Computed values

elementary step SiCl3CH3* → SiCl2CH3* + Cl* over the silicon-terminated (021) facet of C49-phase TiSi2 (axis convention a < c < b) / harmonic transition-state theory on RPBE//rev-vdW-DF2 / log10 of the site-normalized backward rate constant in s⁻¹ at unit coverages, 300 °C: -2.9 / base-10 logarithm of the reactive sticking coefficient at 300 °C: -17.3
amorphous Si42C10O64 cell representing H-free SiOC with 9 at.% C, reaction Si-O + HF → Si-F + H-O of one molecule with one Si-O bond, for one representative 1.63 Å Si–O bond, attacked Si coordinated by 4 O, leaving O by 2 Si, Si–O–Si angle 134° / PBE0-D3(BJ) on r2SCAN+rVV10 geometries (remark: the same calculation in r2SCAN+rVV10 missed its lab check on reaction energies; the glass is a bond-switching model; the attacked bond doesn't fully break) / E(product) − E(empty glass) − E(free molecule): 0.28 eV
Cu2O(100) with 5.6 bridging OH per nm² (a model of copper's native oxide), reaction [C6H6N]* + Hf(NMe2)4 → NMe2* + [C6H6N]Hf(NMe2)3 (Hf(NMe2)4 = tetrakis(dimethylamido)hafnium) at a full inhibitor layer of aniline (bound by aniline + OH* → C6H6N* + H2O; 4.2 per nm²), less one molecule per cell,, 1.43 nm² cell, gas at 10 Pa / transition-state theory on optB88-vdW//r2SCAN+rVV10 (remark: not checked against measurements; a higher saddle may lie on the way; an unconfirmed saddle; with estimated vibrations) / log10 of the surface reaction rate constant relative to the adsorbed state, k in s⁻¹, T = 250 °C: -15.6
aqueous conversion of [Ti(C7H4O3)(OH)2(H2O)2] (distorted octahedral, singlet, ligand bound by 1 carboxyl O and 1 phenolic O) to [Ti(C7H4O3)(OH)2(H2O)] (trigonal bipyramidal, singlet, ligand bound by 1 carboxyl O and 1 phenolic O), balanced by liquid water; ligand, in any protonation state: salicylate / LC-ωPBE-D3(BJ)/SMD//B3LYP-D4 with no outer waters (remark: not checked against measurements) / standard Gibbs energy change (ΔG°, 25 °C): -3.2 kJ/mol